{"compound": "Zn2Cd4SeTe5", "space_group": "P3m1", "system": "-3% biaxial strain in the (0001) plane", "method": "CHGNet 0.3.0 (machine-learned potential)", "E_strain [meV/atom]": 4.943, "direction-averaged in-plane stress σip (positive for tension) [GPa]": -0.837}
{"compound": "Cs₂MoF₅", "space_group": "P4/mmm, No. 123", "system": "-0.75% equibiaxial strain in (001)", "method": "r2SCAN+D3(BJ)-ATM", "remark": "not the ground state", "net magnetic moment μ [μ_B/atom]": 0.4}
{"compound": "CuCdI₃", "space_group": "C2/m, No. 12", "method": "r2SCAN+D3(BJ)", "remark": "without LO-TO splitting", "ω_max(Γ) [cm^-1]": 179}
{"compound": "C40 TiSi₂", "method": "DFT (LDA)", "DOS near EF (about ±0.2 eV) [states/eV per atom]": 0.399}
{"compound": "Sc₂O₃", "space_group": "Pbcn, No. 60", "method": "DFT-r2SCAN", "frequency of the lowest Γ-point optical mode (negative values denote imaginary frequencies) [cm^-1]": 130.1, "direction-averaged optical dielectric constant": 4.572, "long-wavelength refractive index n∞ averaged over polarisation directions": 2.138, "expt.": "Sc2O3 (Ia-3): electronic permittivity 3.96 (square of refractive index); Sc2O3 (cubic, Ia-3): refractive index 1.964"}
{"compound": "NaRb2TlCl6", "space_group": "R-3", "method": "GW (G₀W₀@r2SCAN)", "computed min. direct gap [eV]": 4.641}
{"compound": "scheelite LuNbO4", "space_group": "I41/a", "method": "SevenNet-l3i5 (machine-learned potential)", "enthalpy of formation [eV/atom]": -3.1}
{"compound": "In6P2AsSb3", "space_group": "P3m1", "method": "DFT-PBEsol", "c44 [GPa]": 20.75, "Poisson's ratio νH in the Hill approximation": 0.294, "empirical Vickers hardness estimate [GPa]": 3.632, "polycrystalline P-wave velocity [km s⁻¹]": 3.895, "transverse sound velocity vt of the polycrystalline aggregate [km s⁻¹]": 2.104, "Debye temperature from elastic constants [K]": 224.2}
{"compound": "MgLaCuP2", "space_group": "P3m1", "system": "-0.8% biaxial strain in the (11-20) plane", "method": "OFR2", "volume [Å³/atom]": 20}
{"compound": "MgZnSn", "space_group": "P6₃/mmc, No. 194", "method": "r2SCAN+SOC", "enthalpy of formation [eV/atom]": 0.0}
{"compound": "AgBSe₂", "space_group": "Cc, No. 9", "method": "DFT-r2SCAN", "shortest Ag–neighbor distance in the first coordination shell [Å]": 2.622, "distance from silver to the furthest atom in its first coordination sphere [Å]": 2.850}
{"compound": "CsRbAu₂O₄", "space_group": "Amm2, No. 38", "system": "at 3 GPa", "method": "DFT-PBEsol", "volume [Å³/atom]": 20}